Simulation summary

vdW-DF-cx predicts that MgZn2F6 (P-31m, No. 162) (remark: doubtful: it includes the strain energy of another functional's geometry) has a formation energy of -2.75 eV atom⁻¹. HSE06+D3(BJ) gives Ga2S2Se (R-3m) (remark: doubtful: it includes the strain energy of another functional's geometry) a formation energy of -0.69 eV atom⁻¹. LDA gives MoSSe (P3m1, No. 156) a formation energy of -0.91 eV atom⁻¹. r2SCAN+D3(BJ) gives C3H5AuIN (P2_1/m, No. 11) a formation energy of -0.08 eV atom⁻¹. PET-OMat-S+D3(BJ) (machine-learned potential) gives Zn6S5Te (C2, No. 5) a formation energy of -0.77 eV atom⁻¹. GGA-PBEsol predicts that Hg2Be3Se5 (R3m, No. 160) has a formation energy of -0.44 eV atom⁻¹. r²SCAN predicts that Mo3SiC (Cmcm, No. 63) (remark: doubtful: it includes the strain energy of another functional's geometry) has a formation energy of -0.22 eV atom⁻¹. SCAN gives BaSn (P63/mmc) (remark: doubtful: it includes the strain energy of another functional's geometry) a formation energy of -0.60 eV atom⁻¹. GGA-PBEsol predicts that Fe3GaSn2 (P6/mmm) (remark: not the ground state) has a formation energy of -0.10 eV atom⁻¹. MS0 gives AlRhH6 (R-3m, No. 166) a formation energy of 0.24 eV atom⁻¹. HSE gives LuHfN2 (R-3m) (remark: doubtful: it includes the strain energy of another functional's geometry) a formation energy of -1.94 eV atom⁻¹. r²SCAN predicts that ordered Mg0.25Hg0.75Te (Amm2, No. 38) has a formation energy of -0.40 eV atom⁻¹. HSE predicts that TaNb2W4Mo (R-3m, No. 166) has a formation energy of -0.06 eV atom⁻¹. GGA-PBEsol predicts that Y3AsOS2 (C2/m) has a formation energy of -2.23 eV atom⁻¹. GGA-PBEsol gives Sr3MnFeO7 (Cmcm) (remark: not the ground state) a formation energy of -2.35 eV atom⁻¹. PET-OMAD-S+D3(BJ) (machine-learned potential) gives ordered Mg0.25Cd0.75Se0.25Te0.75 (Cm, No. 8) a formation energy of -0.44 eV atom⁻¹.